Calculations on CoPtH6 in R-3 with PBEsol+DMFT yield a max. long-lived d moment (PM state) of 0.521 μ_B, a maximum short-time (τ = 0) d-shell moment of 1.348 μ_B and a quasiparticle mass enhancement of 1.991.

Calculations on MnRhBi in F-43m with PBEsol+DMFT yield a max. long-lived d moment (PM state) of 3.903 μ_B and a maximum short-time (τ = 0) d-shell moment of 4.003 μ_B.

With PBEsol+DMFT, we obtain for TaMoAuPt in Pmmm a max. long-lived d moment (PM state) of 0.256 μ_B, a maximum short-time (τ = 0) d-shell moment of 1.758 μ_B and a quasiparticle mass enhancement of 1.126.

Calculations on LaCoIrGe2 in I-4m2 with PBEsol+DMFT yield a max. long-lived d moment (PM state) of 0.232 μ_B, a maximum short-time (τ = 0) d-shell moment of 1.436 μ_B and a quasiparticle mass enhancement of 1.219.

With PBEsol+DMFT, we obtain for Ti3Fe in Immm a max. long-lived d moment (PM state) of 0.151 μ_B, a maximum short-time (τ = 0) d-shell moment of 1.692 μ_B and a quasiparticle mass enhancement of 1.220.

With PBEsol+DMFT, we obtain for VZn3 in P63/mmc a max. long-lived d moment (PM state) of 2.056 μ_B and a maximum short-time (τ = 0) d-shell moment of 2.809 μ_B.

With PBEsol+DMFT, we obtain for WVS3Se in P3m1 ((0001) biaxial strain, ε = +1%) a max. long-lived d moment (PM state) of 0.533 μ_B, a maximum short-time (τ = 0) d-shell moment of 1.828 μ_B and a quasiparticle mass enhancement of 1.518.

With PBEsol+DMFT, we obtain for LuCoH6 in R-3m (biaxially strained by +2.25% in the (0001) plane, cell otherwise fixed) a max. long-lived d moment (PM state) of 0.027 μ_B and a maximum short-time (τ = 0) d-shell moment of 1.233 μ_B.